We ran HSEsol on orthorhombic Nb2BaO6 (1 0 0) [Pbam, #55] (9.1 Å thick film) and found that its CBM depth below vacuum is 3.15 eV. When orthorhombic Mg2C3 (0 0 1) [Pnnm, #58] (5.6 Å thick film) is calculated with MS-PBEl, the CBM depth below vacuum is 2.28 eV. We ran rVV10 on an isolated sheet of rhombohedral ZnYPS [R-3m, #166] (1-layer) and found that its CBM depth below vacuum is 5.31 eV. We ran HSE12 on rhombohedral AlIn4As3Sb2 (11-20) [R3m, #160] (8.7 Å thick film) (remark: doubtful: this k-mesh is coarse for a metal) and found that its CBM depth below vacuum is 3.64 eV.